Simulation summary

La<sub>3</sub>PuBr<sub>12</sub> (space group P-6, hexagonal)
functional: BEEF-vdW
remark: doubtful: it includes the strain energy of another functional's geometry
mixing enthalpy with respect to P63/m PuBr<sub>3</sub> and P63/m LaBr<sub>3</sub>: 3.737 meV per atom